At the r2SCAN+rVV10 with HSE06 band edges level, HfRu(111)/CdCl2(0001) (remark: this method failed a lab check: a barrier's change between two metals on one substrate) shows a Schottky barrier height for electrons of 0.476 eV and a Schottky barrier height for holes of 4.39 eV. According to r2SCAN+rVV10 with HSE06 band edges, Fm-3m Al(110) on Immm Na2PtO2(001), fit 2 (remark: this method failed a lab check: a barrier's change between two metals on one substrate) has a Schottky barrier height for electrons of 0.599 eV and a Schottky barrier height for holes of 2.59 eV. At the r2SCAN+rVV10 with HSE06 band edges level, P4/mmm FePd(001) on P-4m2 Ga2AsP(001) [zincblende (100)] (remark: this method failed a lab check: a barrier's change between two metals on one substrate) shows a Schottky barrier height for electrons of 1.49 eV and a Schottky barrier height for holes of 0.268 eV. According to r2SCAN+rVV10 with HSE06 band edges, Cs(100)/tetragonal BaTiO3(100) (remark: this method failed a lab check: a barrier's change between two metals on one substrate) has a Schottky barrier height for electrons of 0.0465 eV and a Schottky barrier height for holes of 3.24 eV. At the r2SCAN+rVV10 with HSE06 band edges level, HfN(100)/HfSiO4(101), coincidence cell 2 (remark: this method failed a lab check: a barrier's change between two metals on one substrate) shows a Schottky barrier height for electrons of 2.40 eV and a Schottky barrier height for holes of 4.89 eV. At the r2SCAN+rVV10 with HSE06 band edges level, the Y2SiO5(001) (X2 oxyorthosilicate type)–Ru(0001) interface shows a Schottky barrier height for electrons of 3.06 eV. According to r2SCAN+rVV10 with HSE06 band edges, TiRe(110)/monoclinic Al2O3(100) (remark: this method failed a lab check: a barrier's change between two metals on one substrate) has a Schottky barrier height for electrons of 2.07 eV and a Schottky barrier height for holes of 4.57 eV. At the r2SCAN+rVV10 with HSE06 band edges level, the YF3(010) (β-YF3 type)–W(110) interface shows a Schottky barrier height for electrons of 3.61 eV. At the r2SCAN with HSE06 band edges level, the interface between V5Si3 and Ge(001) shows a Schottky barrier height for electrons of 0.565 eV and a Schottky barrier height for holes of 0.0872 eV. According to r2SCAN with HSE06 band edges, the interface between Er3Si5 and CdSe(0001) (remark: this method failed a lab check: a barrier's change between two contacts on one III–V crystal; this method failed a lab check: a barrier's change between two nitrides or other such compounds on Si or Ge; 4f levels left out) has a Schottky barrier height for electrons of 0.207 eV and a Schottky barrier height for holes of 1.21 eV. According to r2SCAN+rVV10 with HSE06 band edges, the ZnAl2O4(001) (spinel type)–W(110) interface has a Schottky barrier height for electrons of 2.58 eV. At the r2SCAN with HSE06 band edges level, the interface between Pt2Ge and BP(001) (remark: this method failed a lab check: a barrier's change between two contacts on one III–V crystal; this method failed a lab check: a barrier's change between two nitrides or other such compounds on Si or Ge) shows a Schottky barrier height for electrons of 1.32 eV and a Schottky barrier height for holes of 0.630 eV. According to r2SCAN+rVV10 with HSE06 band edges, Nb(110)/GaSb(110) (remark: this method failed a lab check: a barrier's change between two metals on one substrate) has a Schottky barrier height for electrons of 0.307 eV and a Schottky barrier height for holes of 0.307 eV. At the r2SCAN+rVV10 with HSE06 band edges level, Fd-3m NdPt2(110) on Pnma YScO3(100) (remark: this method failed a lab check: a barrier's change between two metals on one substrate; 4f levels left out) shows a Schottky barrier height for electrons of 2.70 eV and a Schottky barrier height for holes of 3.60 eV. According to r2SCAN+rVV10 with HSE06 band edges, CuAl(11-2)/CuAlSe2(101) (remark: this method failed a lab check: a barrier's change between two metals on one substrate) has a Schottky barrier height for electrons of 0.935 eV and a Schottky barrier height for holes of 1.37 eV. At the r2SCAN with HSE06 band edges level, Mo on BP(110) (remark: this method failed a lab check: a barrier's change between two contacts on one III–V crystal; this method failed a lab check: a barrier's change between two nitrides or other such compounds on Si or Ge) shows a Schottky barrier height for electrons of 1.02 eV and a Schottky barrier height for holes of 0.930 eV.